{"compound": "Fe4Al3Si", "space_group": "P4/mmm", "system": "(110) surface, 4.0 Å film", "method": "DFT (PBEsol)", "specific surface energy [J m-2]": 2.19}
{"compound": "intermetallic Ca₂LaAg₂Al₇", "space_group": "R-3m", "method": "DFT (PBEsol)", "D(E) averaged from about 0.4 eV below to about 0.4 eV above EF [states/eV per atom]": 0.411, "enthalpy of mixing ΔH_mix from the R-3m end members Ca₃Ag₂Al₇ and La₃Ag₂Al₇ [meV atom⁻¹]": 0.636}
{"compound": "intermetallic NiCu", "space_group": "C2/m", "method": "PET-OMat-S (machine-learned potential)", "heat of formation [eV atom⁻¹]": 0.02}
{"compound": "intermetallic FeMnAl₂", "space_group": "P4/mmm", "system": "neutral missing iron atom, 32-atom simulation cell", "method": "r2SCAN meta-GGA", "remark": "doubtful", "D(E) averaged from about 0.4 eV below to about 0.4 eV above EF [states/eV per atom]": 0.524, "electron spin polarization in an energy window around EF [%]": -32.96, "total spin magnetic moment of the cell [μB]": 28.05, "largest atomic spin magnetic moment [μB]": 3.324}